Simulation summary

the Ga2CoSc5(100) surface (space group Pbam) was studied in r2SCAN, where its r2SCAN energy change on adsorption of CH4 without dissociation equals -0.19 eV.

the IrReSi2(100) surface (space group P21) was studied in r2SCAN, where its r2SCAN energy change on adsorption of CH4 without dissociation equals -0.11 eV.

the GaOsSc2(110) surface (space group Fm-3m) was studied in r2SCAN, where its r2SCAN energy change on adsorption of CH4 without dissociation equals -0.14 eV.

Within r2SCAN, the Sn2Zr2Y3Sb(001) surface (space group P4/nmm) is found to have a r2SCAN energy change on adsorption of CH4 without dissociation of -0.15 eV.